DFT results

Within DFT (r2SCAN), a Zn atom (bonded to 4 O; 2.55 Å from the defect) at interstitial H (charge +1; as a hydroxyl; nearest metals Zn at 2.6 Å, Ga at 2.7 Å, In at 2.7 Å, Zn at 2.7 Å and Zn at 2.8 Å) in amorphous InGaZnO4 (cooled at 270 K/ps) (remark: not checked against measurements; a learned potential made the glass; without the cell's charged background, about 0.2 eV higher per unit of positive charge; with the core hole its sign may differ) is found to have a Zn 1s BE shift (initial state only) vs. mean Zn BE of the defect-free film of 0.33 eV and an initial-state Zn 1s core-level binding energy shift relative to the same atom in the defect-free structure of 0.20 eV.